{"compound": "bare RuAl (110) substrate", "system": "surface Ru atom (bonded to 6 Al and 4 Ru, and to 2 C of the adsorbate; 0.1 Å above the adsorbate-free surface's top heavy atom; one of 2 alike) beside intact adsorbed benzotriazole, surface coverage 1.00 nm⁻²", "method": "r2SCAN ΔSCF on r2SCAN+rVV10 geometries", "remark": "its lab check passed, but had no case like this; its calibration, in a metal, may not carry over", "EB(Ru 3d5/2) (EF = 0, calibrated to one experimental line) [eV]": 278.94}
{"compound": "Ru(0001) (clean surface)", "system": "surface Ru atom (bonded to 9 Ru, and to Al and C of the adsorbate; 0.1 Å above the adsorbate-free surface's top heavy atom; one of 2 alike) beside intact adsorbed AlMe2Cl, surface coverage 0.99 nm⁻²", "method": "RPBE ΔSCF on r2SCAN+rVV10 geometries", "remark": "its lab check passed, but had no case like this; at best metastable, as a reacted form is lower", "EB(Ru 3d5/2) (EF = 0, calibrated to one experimental line) [eV]": 279.70, "ΔEB(Ru 3d5/2) relative to the substrate line [eV]": -0.29}